DFT results

## clean (0001)-oriented α-Al₂O₃ surface, surface O atom (bonded to 2 Al, and to Si of the adsorbate; 0.4 Å above the adsorbate-free surface's top heavy atom) beside reacted SiMe3(OH) (split into C2H7OSi (on Al and O) and CH3 (on Al)), surface coverage 0.73 nm⁻²
r2SCAN+rVV10 results
remark: other products may be lower
shortest bond length O-Al: 1.93 Å
longest bond length O-Al: 2.03 Å
bond length O-Si (to the adsorbate): 1.67 Å